Ag3GaAl5 in P3m1 | r2SCAN | magnetization M: 0.00 Bohr magnetons per atom
rhombohedral F<sub>8</sub>SSi in R3m, No. 160 | r²SCAN+rVV10 | magnetization M: 0.00 Bohr magnetons per atom
orthorhombic ordered Hf<sub>0.5</sub>Zr<sub>0.5</sub>O<sub>2</sub> in Pmma, No. 51 | HSE06 | magnetization M: 0.00 Bohr magnetons per atom
orthorhombic Al<sub>2</sub>BiInSb<sub>2</sub> in Imm2, No. 44 | r²SCAN+rVV10 | magnetization M: 0.00 Bohr magnetons per atom
cubic ordered Ni<sub>3</sub>Ge<sub>0.5</sub>Si<sub>0.5</sub> in Fm-3m, No. 225 | r2SCAN | magnetization M: 0.00 Bohr magnetons per atom
rhombohedral Ge<sub>4</sub>Se<sub>5</sub>Zn in R3m, No. 160 | r²SCAN+rVV10 | magnetization M: 0.00 Bohr magnetons per atom
Sc4Be3Si5 in P-6m2 | r2SCAN | magnetization M: 0.00 Bohr magnetons per atom
ZnCo2S3 in I-4m2 | r²SCAN+rVV10 | magnetization M: 0.00 Bohr magnetons per atom
CuHgAlTe3 in P2221 | HSE06 | magnetization M: 0.00 Bohr magnetons per atom
tetragonal Ag<sub>3</sub>Be<sub>2</sub>CuSe<sub>8</sub>Si<sub>2</sub> in P-4, No. 81 | r2SCAN | magnetization M: 0.00 Bohr magnetons per atom
Nb5C4N in I4/m | r2SCAN | magnetization M: 0.00 Bohr magnetons per atom
orthorhombic B<sub>6</sub>GdRuZn in Pbam, No. 55 | r2SCAN (remark: the magnetic order is undecided) | magnetization M: 0.00 Bohr magnetons per atom
orthorhombic Br<sub>5</sub>Ca<sub>4</sub>Sb in Cmmm, No. 65 | r²SCAN+rVV10 | magnetization M: 0.00 Bohr magnetons per atom
Zn3As2Se6 in I-43m | r2SCAN | magnetization M: 0.00 Bohr magnetons per atom
orthorhombic AlB<sub>4</sub>Tb in Cmmm, No. 65 | r2SCAN (remark: 4f moments left out) | magnetization M: 0.00 Bohr magnetons per atom
rhombohedral In<sub>3</sub>Na<sub>2</sub>ScTe<sub>6</sub> in R-3m, No. 166 | r²SCAN+rVV10 | magnetization M: 0.00 Bohr magnetons per atom
triclinic As<sub>2</sub>CuGaGeP<sub>2</sub>Si in P1, No. 1 | HSE06 | magnetization M: 0.00 Bohr magnetons per atom
zircon-type tantalum orthoborate | r²SCANh | magnetization M: 0.00 Bohr magnetons per atom
orthorhombic ordered Sc<sub>0.5</sub>Ga<sub>0.5</sub>N in Pna2<sub>1</sub>, No. 33 | r2SCAN | magnetization M: 0.00 Bohr magnetons per atom
Mg2Pt in P6222 | r2SCAN | magnetization M: 0.00 Bohr magnetons per atom
tetragonal CdPSb in P4<sub>1</sub>2<sub>1</sub>2, No. 92 | HSE06 | magnetization M: 0.00 Bohr magnetons per atom
rhombohedral Pt<sub>2</sub>Te<sub>3</sub> in R-3m, No. 166 | r²SCAN+D4 | magnetization M: 0.00 Bohr magnetons per atom
tetragonal Ag<sub>3</sub>CdIn<sub>4</sub> in I4/mmm, No. 139 | r²SCAN+rVV10 | magnetization M: 0.00 Bohr magnetons per atom
trigonal AlFe<sub>2</sub>Ge<sub>2</sub> in P3m1, No. 156 | r²SCAN+rVV10 | magnetization M: 0.00 Bohr magnetons per atom